Simulation summary

the reaction CHCCHCHCO* → CCHCHCO* + CH* on Mo(110)
functional: optB88-vdW//rev-vdW-DF2
remark: the same calculation in rev-vdW-DF2 missed its lab check
reaction barrier measured from the adsorbed reactant: 0.82 eV